We ran PBEsol on r2SCAN geometries on interstitial F (2.5 Å into the amorphous HfO2 from the electrode's outer plane; nearest its centre are F at 0.0 Å, Hf at 2.1 Å and Hf at 2.1 Å) in a stack of amorphous HfO2 between TiN(001) electrodes with 5.2 more O per nm² (remark: atoms' shifts narrowly missed their lab check; one small model of the interface; the stack has a lower, rebuilt form; includes a wider rearrangement of the stack; atoms move off their sites) and found that its change in initial-state Ti 2p binding energy caused by the defect at one atom 3.2 Å from its centre is 0.12 eV, its change in initial-state O 1s binding energy caused by the defect at one atom 3.4 Å from its centre is -0.04 eV and its mean initial-state O 1s core-electron binding energy shift (ΔCEBE) induced by the defect on 2 atoms lying 3.5 Å from its centre is -0.01 eV.
When atomic O adsorbed on bare WC(0001), ending in W (coverage of 1.14 nm⁻²) is calculated with rev-vdW-DF2 (remark: the same calculation in r2SCAN+rVV10 missed its lab check), the adsorption energy, defined as E(adsorbate/surface) − E(surface) − E(free adsorbate) is -7.90 eV and the ΔE_ads relative to ½ O₂(g) is -4.81 eV.
We ran r2SCAN+rVV10 on the band of the Si-H stretch of SiH bonded to three Si (4 modes per cell) at the reacting site after the step Si-H* + MoCl5 → Si-MoCl4* + HCl on Si(100)-(2×1), with one H on each dimer atom (1.2 nm² cell) (remark: not checked against measurements; this method's intensities are noisy on Si and Ge, and weak ones by twofold or more; the product may have lower forms) and found that its IR band intensity per simulation cell (electric field along the surface normal) is 17 km/mol.
We ran binary-encounter-Bethe (BEB) theory on Hartree-Fock orbitals with an ωB97M-V threshold on gaseous CoBr(CO)2 (name: bromodicarbonylcobalt) (remark: not checked against measurements; Hartree-Fock's electronic state may differ from DFT's) and found that its total cross section for ionization by electron impact at 10 eV is 0.0582 Å², its total cross section for ionization by electron impact at 12 eV is 0.709 Å², its total cross section for ionization by electron impact at 15 eV is 2.03 Å², its total cross section for ionization by electron impact at 20 eV is 4.02 Å², its total cross section for ionization by electron impact at 30 eV is 7.41 Å² and its total cross section for ionization by electron impact at 50 eV is 10.5 Å².
We ran scalar-relativistic r2SCAN on an isolated pair of neutral Sn and La atoms (lowest electronic state found, head-on collision, by centre-of-mass energy) (remark: not checked against measurements) and found that its distance of closest approach at 300 eV is 1.006 Å, its distance of closest approach at 1000 eV is 0.739 Å and its distance of closest approach at 3000 eV is 0.533 Å.
We ran transition-state theory on RPBE//r2SCAN+rVV10 on the reaction Si3H8(g) + H* → SiH3* + Si2H6(g) (exchange with a surface group; the molecule's Si atom gives one of its own H atoms to the leaving group, and takes the surface's) at a surface Si atom on H-covered Si(001)-2×1, with one P atom just under the site (2.36 nm² cell) (remark: not checked against measurements; its electronic state is in doubt; other bonds change too) and found that its log10 of the reaction rate per free site in s⁻¹ from the gas at 1 Torr and 400 °C is -12.0, its log10 of the reaction rate per free site in s⁻¹ from the gas at 1 Torr and 600 °C is -8.7, its log10 of the reaction rate per free site in s⁻¹ from the gas at 1 Torr and 800 °C is -6.5 and its log10 of the reaction rate per free site in s⁻¹ from the gas at 1 Torr and 1000 °C is -5.0.
We ran r2SCAN+rVV10//rev-vdW-DF2 on H₂(ads) + Br(ads) → HBr(ads) + H(ads) on Al-terminated Al₃Ti(110) (remark: the same calculation in rev-vdW-DF2 missed its lab check; DFT didn't follow the whole path) and found that its E_act vs. separately adsorbed reactants is 1.37 eV.
When a Ta substitutional on C (Ta_C) in 4H-carborundum (substitutional site 2a, coordination number 4 with Si ligands, mean bond length at the site 1.89 Å) is calculated with r2SCAN with HSE06 band edges + a polaron self-interaction correction (remark: spin-orbit coupling matters here, and is left out; less sure for a partly filled d or f shell; the host's gap may be too narrow), the (1+/0) charge transition level above the VBM is 2.36 eV and the donor ionization energy (1+/0) is 0.78 eV.
When acac ligand detachment from Rh(acac)3* to give Rh(acac)2* + acac* on Rh(111) with H preadsorbed at 5.1 × 10¹⁴ atoms/cm² (1.57 nm² cell, acac: acetylacetonate) is calculated with r2SCAN+rVV10//rev-vdW-DF2 (remark: the same calculation in rev-vdW-DF2 missed its lab check on clean surfaces' barriers; the energy of spin polarization is rev-vdW-DF2's; DFT didn't follow the whole path; the slab's lower magnetic state isn't used; the clean surface's value is doubtful), the TS energy shift, covered minus clean surface, gas-referenced is 0.31 eV.
We ran optB88-vdW//rev-vdW-DF2 on the CH₂CH₂CH₂CH₂CH₂CH₂CH₂CH ring adsorbed on Ir(211) (remark: the same calculation in rev-vdW-DF2 missed its lab check) and found that its formation energy (reference species: CH₄(g), H₂(g)) is 4.56 eV.
We ran HSE06 hybrid DFT on Mg on Si's site in a stack of amorphous SiO2 between Ru(0001) electrodes with 1.1 more O per nm² (2.8 Å from the electrode's outer plane at interface 1, at a site bonded to 4 O, 10.5×10¹³ per cm²) (remark: one site in one model; run without spin) and found that its Bader electron transfer from the defect to the electrode is -0.91 and its magnesium Bader charge is 1.76 e.
When the gas-phase dissociative ionization e⁻ + RuCpEt(CO)2 → RuCpEt(CO) + CO⁺ + 2 e⁻ is calculated with PBE0-D3(BJ)//ωB97X-D3(BJ) (remark: not checked against measurements), the minimum energy thermochemically required for the reaction at 0 K is 15.62 eV.
We ran transition-state theory on rev-vdW-DF2//r2SCAN+rVV10 on the reaction HfCl4 → HfCl3* + Cl* at a full inhibitor layer of 1,3-diisopropylimidazol-2-ylidene (bound by IiPr → C9H15N2* + ½ H2; 1.3 per nm²) on bare W(110) (1.48 nm² cell, gas at 10 Pa) (remark: not checked against measurements; the product can fall back, so it assumes a further step that takes 1 s; with estimated vibrations) and found that its lg(r_net / s⁻¹) per site, competing pathways excluded, T = 150 °C is 2.3, its lg(r_net / s⁻¹) per site, competing pathways excluded, T = 250 °C is 1.9 and its lg(r_net / s⁻¹) per site, competing pathways excluded, T = 350 °C is 1.7.
When an individual Ni adatom on top of the second pseudomorphic Ni layer on Cu(100) is calculated with transition-state theory on RPBE with PBEsol's prefactor (remark: not checked against measurements; the added element's arrangement is assumed), the hopping rate per path in the easiest direction at 25 °C is 3.0 s⁻¹, the hopping rate per path in the easiest direction at 100 °C is 810 s⁻¹, the hopping rate per path in the easiest direction at 250 °C is 470000 s⁻¹ and the hopping rate per path in the easiest direction at 400 °C is 1.6e+07 s⁻¹.
We ran rev-vdW-DF2 on 5L WS₂ (AbA/CaC/AbA/CaC/AbA stacking) (stacking listed bottom to top, anions in uppercase) (remark: not checked against measurements) and found that its ΔV (electrostatic potential averaged over atomic sites, layer 2 − layer 1, counted from the bottom) is 68.5 mV, its ΔV (electrostatic potential averaged over atomic sites, layer 3 − layer 2, counted from the bottom) is -59.8 mV, its ΔV (electrostatic potential averaged over atomic sites, layer 4 − layer 3, counted from the bottom) is 59.8 mV and its ΔV (electrostatic potential averaged over atomic sites, layer 5 − layer 4, counted from the bottom) is -68.5 mV.
We ran r2SCAN meta-GGA on a W substitutional on Ni (W_Ni) in nickel monosilicide (space group Pnma) (remark: not checked against measurements) and found that its solution energy of W relative to bulk W and bulk Ni is 2.05 eV.